WC predicts that La2FeCoSi2 (P-4m2) has a near-Fermi-level density of states (DOS, window half-width ≈ 0.4 eV) of 0.606 states/eV per atom.